Calculated properties

## MgZnO₂ (Cmmm), neutral Mg vacancy (V_{Mg}), 32-atom supercell, referenced to the pure elements
DFT-r2SCAN results
defect formation energy: 8.80 eV

## Ga₃V₃N₈ (Pm), neutral H interstitial (Hᵢ), 28-atom supercell, referenced to the pure elements
revPBE results
remark: doubtful: it includes the strain energy of another functional's geometry
defect formation energy: -0.65 eV

## MgCdZnO₃ (Cm), neutral H interstitial (Hᵢ), 24-atom supercell at +1% equibiaxial strain parallel to (11-20), pure elements as reservoirs
DFT-PBEsol results
defect formation energy: 1.12 eV

## MgZn5O6 (Cm), neutral O vacancy (site 6 of 6), 36-atom cell, from the pure elements
DFT-r2SCAN results
defect formation energy: 4.62 eV

## fluorite-type NbH₂, neutral Nb vacancy (V_{Nb}), 24-atom simulation cell, Nb-rich chemical potentials
DFT-PBE results
defect formation energy: 1.69 eV

## Mg5ZnO6 (Cmmm), neutral O vacancy (site 4 of 4), 24-atom cell, from the pure elements
MACE-MPA-0+D3(BJ) (machine-learned potential) results
defect formation energy: 6.23 eV

## Ge3Si3N8 (C2), neutral Si interstitial, 28-atom cell, from the pure elements
PBE+D3(BJ) results
remark: doubtful: it includes the strain energy of another functional's geometry
defect formation energy: 6.13 eV

## Ni₂Al₅ (P6₃/mmc), neutral Al vacancy (V_{Al}) (next to 8 Al and 3 Ni), 28-atom simulation cell, Al-rich chemical potentials
DFT (LDA) results
remark: doubtful: it includes the strain energy of another functional's geometry
defect formation energy: 1.01 eV

## Cd₃Zn₃S₄Se₂ (P3m1), neutral Zn vacancy (V_{Zn}) (next to 1 S and 3 Se), 36-atom supercell, referenced to the pure elements
MACE-MPA-0 (machine-learned potential) results
defect formation energy: 2.97 eV

## Mo₂S₃Se (Pmn2₁), neutral Se vacancy (V_{Se}), 24-atom supercell, referenced to the pure elements
MACE-MPA-0 (machine-learned potential) results
remark: doubtful: it includes the strain energy of another functional's geometry
defect formation energy: 1.83 eV

## B20 NiSi (P2₁3), neutral Si vacancy (V_{Si}), 32-atom simulation cell, Si-rich chemical potentials
DFT-r2SCAN results
defect formation energy: -0.86 eV

## GeSb2Te4 (R3m), neutral Sb vacancy (site 2 of 2), 28-atom cell, from the pure elements
PET-OMat-S (machine-learned potential) results
remark: doubtful: it includes the strain energy of another functional's geometry
defect formation energy: 0.40 eV

## GeSiC (P3m1), neutral Si on the C site (Si_{C}) (next to 1 Ge and 3 Si), 24-atom supercell, referenced to the pure elements
PET-MAD-S 1.6 (machine-learned potential) results
defect formation energy: 1.00 eV

## GeSi₄ (Cm), neutral Ge vacancy (V_{Ge}) (site 2 of 2), 30-atom simulation cell, Ge-rich chemical potentials
DFT-r2SCAN results
remark: doubtful: it includes the strain energy of another functional's geometry
defect formation energy: 3.87 eV

## 2H delafossite GaCuO₂, neutral H interstitial (Hᵢ), 32-atom supercell, referenced to the pure elements
DFT-PBEsol results
remark: doubtful: it includes the strain energy of another functional's geometry
defect formation energy: 0.59 eV

## Ge₁₁Si (P1), neutral Ge vacancy (V_{Ge}) (site 5 of 11), 24-atom simulation cell, Si-rich chemical potentials
PET-OMat-S (machine-learned potential) results
defect formation energy: 2.87 eV

## Bi₂Sb₂SeTe₅, neutral Bi vacancy (V_{Bi}) (next to 1 Se and 5 Te) in a sheet, 20-atom supercell, referenced to the pure elements
DFT-PBEsol results
remark: doubtful
defect formation energy: 1.94 eV

## GeSi₃ (Pmn2₁), neutral Si self-interstitial (Siᵢ), biaxially strained by +1.5% in the (001) plane, supercell of 32 atoms, silicon-rich
AM05 results
remark: doubtful: it includes the strain energy of another functional's geometry
defect formation energy: 3.12 eV

## SnGe2Sb2Te6 (Cm), neutral Te vacancy (site 6 of 6), 33-atom cell, from the pure elements
r2SCAN+rVV10 results
remark: doubtful: it includes the strain energy of another functional's geometry
defect formation energy: 2.04 eV

## In₂Ga₅As₇ (P1), neutral Ga vacancy (V_{Ga}) (site 3 of 5), 28-atom supercell, referenced to the pure elements
revPBE results
remark: doubtful: it includes the strain energy of another functional's geometry
defect formation energy: 3.13 eV

## wurtzite CdSe (P63mc), neutral Cd vacancy, 36-atom cell, Se-rich
DFT (LDA) results
remark: doubtful: it includes the strain energy of another functional's geometry
defect formation energy: 2.44 eV

## Ba2SrTi3O9 (Amm2), neutral O vacancy (site 1 of 6), 30-atom cell, from the pure elements
SevenNet-0 (machine-learned potential) results
defect formation energy: 4.81 eV

## ScInAl₂O₆ (R3), neutral In on the Al site (In_{Al}) (site 2 of 2), 40-atom supercell, referenced to the pure elements
LAK results
remark: doubtful: it includes the strain energy of another functional's geometry
defect formation energy: 4.74 eV

## TiSi₅C₆ (P3m1), neutral C vacancy (V_{C}) (site 5 of 6), 48-atom supercell, referenced to the pure elements
DFT-PBEsol results
defect formation energy: 3.38 eV